Calculated properties

Si(CH3)2(N(C(CH3)(NCH(CH3)2))(CH(CH3)2)) adsorbed on Co(0001) by rev-vdW-DF2 => net QTAIM charge on the adsorbate -0.02 e, ΔΦ upon adsorption (1 adsorbate per 1.33 nm²) -1.50 eV, highest unscaled harmonic adsorbate frequency ω_max 3091 1/cm
amorphous In-Zn-O with In:Zn = 2:1, H atom (neighbours In at 1.98 Å (which has 5 O), In at 2.13 Å (5 O); nearest O at 2.60 and 2.64 Å) at an O vacancy holding one H (charge +1; as H on metal; the missing O was bonded to 3 In and 1 Zn; nearest metals In at 1.9 Å, In at 2.3 Å, In at 2.3 Å, Zn at 2.7 Å and In at 3.3 Å) by DFT (r2SCAN) (remark: such values missed their lab check, which had only other elements; a learned potential made the glass) => ²H quadrupole coupling C_Q (eQV_zz/h) 0.037 MHz, η (EFG) 0.34
amorphous Ga-Zn-O with Ga:Zn = 1:1, Ga atom (bonded to 4 O at 1.82 to 1.96 Å), melt-quench model no. 4, without defects by r2SCAN with semicore states (remark: such values missed their lab check; a learned potential made the glass) => ⁷¹Ga NMR quadrupolar coupling parameter C_Q -31.5 MHz
the reaction Co(iPr-amd)2(g) + 3 SiH2I2(g) → CoSi2(s) + 2 HiPr-amd(g) + SiI2(g) + 4 HI(g), HiPr-amd: N,N'-diisopropylacetamidine, iPr-amd: N,N'-diisopropylacetamidinate by rev-vdW-DF2 (remark: this method missed its lab check, putting depositions too far uphill) => reaction energy without zero-point or thermal corrections 0.25 eV, reaction free energy at 200 °C with each gas at 1 bar -1.82 eV, reaction free energy at 300 °C with each gas at 1 bar -2.24 eV, reaction free energy at 400 °C with each gas at 1 bar -2.66 eV